First-principles data

PET-OMat-S (machine-learned potential) run on tetragonal C2GeSi (P-4m2), neutral V_C (next to 4 Ge), 32-atom cell, from the pure elements finished: formation energy = 1.67 eV
GGA-PBE run on trigonal Ge3Si (P3m1), neutral Ge_Si (site 1 of 3), 36-atom cell, Ge-rich (remark: doubtful) finished: formation energy = 0.09 eV
PET-MAD-S 1.6+D3(BJ) (machine-learned potential) run on trigonal MoSSe7W3 (P3m1), neutral V_Se (site 7 of 7), 36-atom cell, from the pure elements finished: formation energy = 3.44 eV
SCAN run on rhombohedral boron subphosphide (R-3m), neutral V_B (next to 6 B), 28-atom cell, P-rich (remark: doubtful: it includes the strain energy of another functional's geometry) finished: formation energy = 4.80 eV
r2SCAN+rVV10 run on monoclinic Ge4SSe7 (C2), neutral S_Se (site 3 of 4), 36-atom cell, from the pure elements (remark: doubtful: it includes the strain energy of another functional's geometry) finished: formation energy = -0.19 eV
MACE-MPA-0 (machine-learned potential) run on BaI2 (P31m), neutral I vacancy (4-fold site), 27-atom cell, Ba-rich finished: formation energy = -0.62 eV
PBEsol+D3 run on monoclinic Mg6O7Zn (C2/m), neutral V_Mg (site 3 of 3), 42-atom cell, from the pure elements (remark: doubtful: it includes the strain energy of another functional's geometry) finished: formation energy = 8.47 eV
LDA run on orthorhombic Mg2O4Zr (Imma), neutral V_Zr, 28-atom cell, from the pure elements (remark: doubtful: it includes the strain energy of another functional's geometry) finished: formation energy = 16.78 eV
LDA run on hexagonal MoSeTe (P63mc), neutral Se_i, 24-atom cell, from the pure elements (remark: doubtful: it includes the strain energy of another functional's geometry) finished: formation energy = 2.94 eV
PET-OMAD-S (machine-learned potential) run on monoclinic C6Hf2NbTi3 (C2/m), neutral V_Ti (site 2 of 2), 24-atom cell, from the pure elements finished: formation energy = 8.82 eV
BLYP run on NbWMoSi6 (I4mm), neutral Mo-on-W antisite, 36-atom cell, from the pure elements (remark: doubtful: it includes the strain energy of another functional's geometry) finished: formation energy = -0.41 eV
PBE+D3(BJ) run on hexagonal STeW (P-6m2), neutral V_Te, 24-atom cell, from the pure elements finished: formation energy = 1.84 eV
TPSS run on orthorhombic IrO4W (Cmmm), neutral V_O (next to 2 Ir and 1 W), 24-atom cell, from the pure elements (remark: doubtful: it includes the strain energy of another functional's geometry) finished: formation energy = 3.60 eV
AM05 run on monoclinic Cd2SeTe (P2), neutral Te_Se (site 2 of 2), 24-atom cell, from the pure elements (remark: doubtful: it includes the strain energy of another functional's geometry) finished: formation energy = 0.34 eV
PET-OMat-S+D3(BJ) (machine-learned potential) run on hexagonal MoSe4W (P-6m2), neutral Mo_W, under +0.75% of biaxial strain in the (0001) plane, 24-atom cell, from the pure elements finished: formation energy = -0.37 eV
PBE+D3 run on In5P2AsSb2 (P1), neutral As interstitial, 30-atom cell, from the pure elements (remark: doubtful: it includes the strain energy of another functional's geometry) finished: formation energy = 2.28 eV